InGaZnO₄ (amorphous, low density, 5.53 g/cm³), 24 In atoms, defect-free, quenched sample 4 | r²SCAN (remark: not checked against measurements; a learned potential made the glass) | initial-state σ(ΔEB) of In 1s across atoms: 0.20 eV | lowest initial-state In 1s core-level shift (CLS) with respect to the mean binding energy: -0.43 eV | maximum initial-state In 1s binding-energy shift relative to the mean over these atoms: 0.33 eV